First-principles data

a 2-atom Sn cluster on Mo(110), lowest form found, unreacted with the surface by GGA-PBEsol (remark: the same calculation in r2SCAN+rVV10 missed its lab check; the program warned about an electronic state) → binding energy per atom against free atoms (positive if bound) 4.83 eV
Pt 3-atom cluster supported on TiN(111) with a complete O layer occupying the next layer of N sites, lowest-energy structure found, unreacted with the surface by GGA-PBEsol (remark: the same calculation in r2SCAN+rVV10 missed its lab check; a much lower form may have been missed; rests on an intact structure that is metastable against reacting with the surface; the program warned about an electronic state; an idealized termination) → binding energy per atom against free atoms (positive if bound) 3.65 eV
Sn_4 cluster on monolayer MoS2, lowest-energy structure found, unreacted with the surface by r2SCAN+rVV10 in VASP (remark: this method missed its lab check) → binding energy per atom against free atoms (positive if bound) 2.49 eV
Pt_5 cluster adsorbed on Pt(111), lowest-energy structure found, unreacted with the surface by GGA-PBEsol (remark: the same calculation in r2SCAN+rVV10 missed its lab check; the program warned about an electronic state) → binding energy per atom against free atoms (positive if bound) 5.57 eV
a 2-atom W cluster on bare α-MoO3(010), lowest form found, unreacted with the surface by HSE06+D3(BJ)//r2SCAN+rVV10 (remark: the same calculation in r2SCAN+rVV10 missed its lab check; a much lower form may have been missed; the program warned about an electronic state) → binding energy per atom against free atoms (positive if bound) 6.51 eV
a 5-atom Pd cluster on Si(111), with one CH3 on each top Si atom, lowest form found, unreacted with the surface by r2SCAN+rVV10 (remark: this method missed its lab check; may include a change of the surface itself; rests on an intact structure that is metastable against reacting with the surface) → binding energy per atom against free atoms (positive if bound) 2.45 eV
a 3-atom Pt cluster on bare Ge(100), with buckled dimers (p(2×2)), lowest form found, including any reaction with the surface by rev-vdW-DF2 (remark: the same calculation in r2SCAN+rVV10 missed its lab check; an atom lies within the surface; it reacts with the surface, and a lower structure may well be missing; the program warned about an electronic state) → binding energy per atom against free atoms (positive if bound) 5.87 eV
Ir_2/SiO2(101) (α-cristobalite, 4.9 Si-H nm⁻²), lowest-energy isomer located, incl. any surface reaction by HSE06+D3(BJ)//r2SCAN+rVV10 (remark: the same calculation in r2SCAN+rVV10 missed its lab check; it reacts with the surface, and a lower structure may well be missing) → binding energy per atom against free atoms (positive if bound) 4.33 eV
cluster of 4 Sn atoms on the bare AlN(10-10) surface, lowest-energy structure found, unreacted with the surface by GGA-PBEsol (remark: the same calculation in r2SCAN+rVV10 missed its lab check; the program warned about an electronic state) → binding energy per atom against free atoms (positive if bound) 3.58 eV
cluster of 2 Pt atoms on the bare GaN(10-10) surface, lowest-energy structure found, unreacted with the surface by GGA-PBEsol (remark: the same calculation in r2SCAN+rVV10 missed its lab check; the program warned about an electronic state) → binding energy per atom against free atoms (positive if bound) 4.53 eV
a 5-atom Pt cluster on bare β-Si3N4(0001), lowest form found, unreacted with the surface by rev-vdW-DF2 (remark: the same calculation in r2SCAN+rVV10 missed its lab check; the program warned about an electronic state; the surface is metastable, as it has a lower form) → binding energy per atom against free atoms (positive if bound) 5.53 eV
Nb_2 cluster on monolayer WSe2, lowest-energy structure found, unreacted with the surface by GGA-PBEsol (remark: the same calculation in r2SCAN+rVV10 missed its lab check; the program warned about an electronic state) → binding energy per atom against free atoms (positive if bound) 3.58 eV
Sn_4 cluster on α-Al2O3(0001) hydroxylated with 15.3 bridging OH per nm², lowest-energy structure found, unreacted with the surface by rev-vdW-DF2 (remark: the same calculation in r2SCAN+rVV10 missed its lab check; may include a change of the surface itself; the program warned about an electronic state) → binding energy per atom against free atoms (positive if bound) 2.62 eV
Pt_4/ZnO(10-10) (wurtzite, bare surface), lowest-energy structure found, unreacted with the surface by GGA-PBEsol (remark: the same calculation in r2SCAN+rVV10 missed its lab check; rests on an intact structure that is metastable against reacting with the surface; the program warned about an electronic state) → binding energy per atom against free atoms (positive if bound) 4.51 eV
Ni_5 on graphene, lowest-energy structure found, unreacted with the surface by rev-vdW-DF2 (remark: the same calculation in r2SCAN+rVV10 missed its lab check; the program warned about an electronic state) → binding energy per atom against free atoms (positive if bound) 2.76 eV
6-atom Mo nanocluster on a single-layer 1T-PtSe2 nanosheet, lowest-energy structure found, unreacted with the surface by HSE06+D3(BJ)//r2SCAN+rVV10 (remark: the same calculation in r2SCAN+rVV10 missed its lab check; a larger cell may hold a lower, longer shape; rests on an intact structure that is metastable against reacting with the surface) → binding energy per atom against free atoms (positive if bound) 3.43 eV, energy to split into adsorbed clusters of 4 and 2 atoms 3.47 eV
a 3-atom Nb cluster on Cu(111), lowest form found, unreacted with the surface by GGA-PBEsol (remark: the same calculation in r2SCAN+rVV10 missed its lab check; the program warned about an electronic state) → binding energy per atom against free atoms (positive if bound) 5.84 eV
2-atom Pt nucleus on a Ru(0001) substrate, lowest-energy structure found, unreacted with the surface by GGA-PBEsol (remark: the same calculation in r2SCAN+rVV10 missed its lab check; the program warned about an electronic state) → binding energy per atom against free atoms (positive if bound) 5.98 eV
a 6-atom W cluster on bare monoclinic HfO2(-111), lowest form found, unreacted with the surface by HSE06+D3(BJ)//r2SCAN+rVV10 (remark: the same calculation in r2SCAN+rVV10 missed its lab check; the program warned about an electronic state) → binding energy per atom against free atoms (positive if bound) 5.28 eV
4-atom Pt nucleus on an Ir(111) substrate, lowest-energy structure found, unreacted with the surface by GGA-PBEsol (remark: the same calculation in r2SCAN+rVV10 missed its lab check; a larger cell may hold a lower, longer shape; the program warned about an electronic state) → binding energy per atom against free atoms (positive if bound) 5.80 eV
Pt_2/β-Mo2N(001) (bare surface), lowest-energy structure found, unreacted with the surface by GGA-PBEsol (remark: the same calculation in r2SCAN+rVV10 missed its lab check; rests on an intact structure that is metastable against reacting with the surface; the program warned about an electronic state; the flat form may be barely stable, or a saddle) → binding energy per atom against free atoms (positive if bound) 5.63 eV
cluster of 2 W atoms on the bare GaAs(110) surface, lowest-energy isomer located, incl. any surface reaction by HSE06+D3(BJ)//r2SCAN+rVV10 (remark: the same calculation in r2SCAN+rVV10 missed its lab check; it reacts with the surface, and a lower structure may well be missing) → binding energy per atom against free atoms (positive if bound) 5.53 eV